Simulation summary

With r2SCAN meta-GGA, we obtain for an Ir_Co center (next to 3 Ga and 6 Zr) in Co2 Ga4 Zr3 (P-6) (1-in-6 replacement) a mean dopant–neighbour distance over the 9 closest atoms of 2.705 Å and an atomic volume change ΔΩ/Ω0 of 1.485 %.